formula	space group	case	method	remark	result
Hg3S2Se	P-3m1, No. 164	-	DFT-PBE	without LO-TO splitting	highest phonon wavenumber at q = 0 (without LO–TO splitting) 190 cm⁻¹
BaSrHf2O6	Fm-3m	-	DFT-PBE	-	CBM effective mass 0.49 m0
YAlN2	P4/mmm	-	GW (G₀W₀@PBE)	-	calculated E_gap 0.6 eV
Ge3TiO8	P-43m, No. 215	-	DFT-PBEsol	-	V/N 9 A^3/atom
FeB-type ThSi	-	-	optB88-vdW	-	DOS within ~0.2 eV of E_F 0.699 states/eV per atom
silver aluminum platinum oxide AgAlPt3O8	R3m, No. 160	(0001) biaxial strain, ε = -2%	DFT-PBE	-	CBM effective mass 0.98 m0
rubidium platinum chloride Rb2PtCl6	Fm-3m, No. 225	fixed K2PtCl6 cell	rev-vdW-DF2	-	calculated minimum direct band gap 1.508 eV
barium lead titanium oxide Ba2PbTiO6	Pmm2, No. 25	under uniaxial strain of -2.4% in the [100] direction	DFT-r2SCAN	doubtful	direction-averaged hole mass m_h (harmonic mean) 2.193 m0